{"formula": "a 6-atom Mg cluster on monolayer MoSe2", "case": "lowest form found, unreacted with the surface", "xc": "rev-vdW-DF2", "remark": "the same calculation in r2SCAN+rVV10 missed its lab check; a larger cell may hold a lower, longer shape; rests on an intact structure that is metastable against reacting with the surface", "binding energy per atom against isolated adatoms (positive if bound) [eV]": 0.32, "energy to detach one atom as an isolated adatom [eV]": 0.35, "energy per atom relative to the bulk metal [eV]": 0.70, "binding energy per atom against free atoms (positive if bound) [eV]": 0.68, "energy to split into adsorbed clusters of 4 and 2 atoms [eV]": 0.60, "energy to split into adsorbed clusters of 3 and 3 atoms [eV]": 0.46}
{"formula": "6-atom cobalt nucleus on the clean IrO2(110) surface", "case": "lowest-energy structure found, unreacted with the surface", "xc": "RPBE", "remark": "the same calculation in r2SCAN+rVV10 missed its lab check; may include a change of the surface itself; the thin slab distorts", "binding energy per atom against isolated adatoms (positive if bound) [eV]": 0.46, "energy to detach one atom as an isolated adatom [eV]": 0.07, "energy per atom relative to the bulk metal [eV]": 0.78, "binding energy per atom against free atoms (positive if bound) [eV]": 3.57, "energy to split into adsorbed clusters of 4 and 2 atoms [eV]": 0.26}
{"formula": "5-atom Mn nucleus on a substrate-free MoS2 monolayer with one S vacancy for every 16 top S sites", "case": "lowest-energy structure found, unreacted with the surface", "xc": "r2SCAN+rVV10", "remark": "this method missed its lab check; each separated part has a vacancy of its own; rests on an intact structure that is metastable against reacting with the surface; the flat form isn't level", "binding energy per atom against isolated adatoms (positive if bound) [eV]": -1.13, "energy to detach one atom as an isolated adatom [eV]": -1.29, "energy to split into adsorbed clusters of 3 and 2 atoms [eV]": -0.93}
{"formula": "a 3-atom Nb cluster on Mo(110)", "case": "lowest form found, unreacted with the surface", "xc": "r2SCAN+rVV10", "remark": "this method missed its lab check", "binding energy per atom against isolated adatoms (positive if bound) [eV]": 0.42, "energy to detach one atom as an isolated adatom [eV]": 0.72, "energy per atom relative to the bulk metal [eV]": 0.34, "binding energy per atom against free atoms (positive if bound) [eV]": 6.42}
{"formula": "a 5-atom Zn cluster on TiN(111), with a full layer of O in the places of the next N", "case": "lowest form found, unreacted with the surface", "xc": "r2SCAN+rVV10", "remark": "this method missed its lab check; a larger cell may hold a lower, longer shape; an idealized termination", "binding energy per atom against isolated adatoms (positive if bound) [eV]": 0.80, "energy to detach one atom as an isolated adatom [eV]": 0.66, "energy per atom relative to the bulk metal [eV]": 0.73, "binding energy per atom against free atoms (positive if bound) [eV]": 0.96, "energy to split into adsorbed clusters of 3 and 2 atoms [eV]": 0.48}
{"formula": "In ad-cluster of 4 atoms on Pt(111)", "case": "lowest-energy structure found, unreacted with the surface", "xc": "RPBE", "remark": "the same calculation in r2SCAN+rVV10 missed its lab check", "binding energy per atom against isolated adatoms (positive if bound) [eV]": -0.14, "energy to detach one atom as an isolated adatom [eV]": -0.26, "binding energy per atom against free atoms (positive if bound) [eV]": 3.12, "energy to split into adsorbed clusters of 2 and 2 atoms [eV]": -0.31}
{"formula": "cluster of 6 tantalum atoms on a silanized, (101)-oriented α-cristobalite SiO2 substrate with 2.4 trimethylsilyloxy and 2.4 OH groups per square nanometre", "case": "lowest-energy structure found, unreacted with the surface", "xc": "GGA-PBEsol", "remark": "the same calculation in r2SCAN+rVV10 missed its lab check; an atom lies within the surface; may include a change of the surface itself; rests on an intact structure that is metastable against reacting with the surface", "binding energy per atom against isolated adatoms (positive if bound) [eV]": 4.98, "energy to detach one atom as an isolated adatom [eV]": 6.03}
{"formula": "a 4-atom Sn cluster on bare C54-TiSi2(001)", "case": "lowest form found, unreacted with the surface", "xc": "r2SCAN+rVV10", "remark": "this method missed its lab check; the thin slab distorts; the surface is metastable, as it has a lower form", "binding energy per atom against isolated adatoms (positive if bound) [eV]": -0.13, "binding energy per atom against free atoms (positive if bound) [eV]": 3.98, "energy to split into adsorbed clusters of 2 and 2 atoms [eV]": -0.22}
{"formula": "3-atom magnesium nucleus on the clean GaN(10-10) surface", "case": "lowest-energy structure found, unreacted with the surface", "xc": "r2SCAN+rVV10", "remark": "this method missed its lab check; the intact adatom is only metastable", "binding energy per atom against isolated adatoms (positive if bound) [eV]": 0.07, "energy to detach one atom as an isolated adatom [eV]": 0.19}
{"formula": "4-atom Bi nanocluster on W(110) with O occupying threefold hollows in a (2×1) superstructure at 50% of a monolayer", "case": "lowest-energy structure found, unreacted with the surface", "xc": "r2SCAN+rVV10", "remark": "this method missed its lab check; a larger cell may hold a lower, longer shape; the flat form isn't level", "binding energy per atom against isolated adatoms (positive if bound) [eV]": -0.23, "energy to detach one atom as an isolated adatom [eV]": -0.81, "binding energy per atom against free atoms (positive if bound) [eV]": 2.77, "energy to split into adsorbed clusters of 2 and 2 atoms [eV]": -0.79}
{"formula": "3-atom manganese nucleus on the clean RuAl(110) surface", "case": "lowest-energy structure found, unreacted with the surface", "xc": "GGA-PBEsol", "remark": "the same calculation in r2SCAN+rVV10 missed its lab check", "binding energy per atom against isolated adatoms (positive if bound) [eV]": 0.08, "energy to detach one atom as an isolated adatom [eV]": 0.12, "binding energy per atom against free atoms (positive if bound) [eV]": 3.97}
{"formula": "3-atom tantalum nucleus on the clean ZrN(100) surface", "case": "lowest-energy structure found, unreacted with the surface", "xc": "GGA-PBEsol", "remark": "the same calculation in r2SCAN+rVV10 missed its lab check", "binding energy per atom against isolated adatoms (positive if bound) [eV]": 1.35, "energy to detach one atom as an isolated adatom [eV]": 1.68, "energy per atom relative to the bulk metal [eV]": 2.30, "binding energy per atom against free atoms (positive if bound) [eV]": 6.64}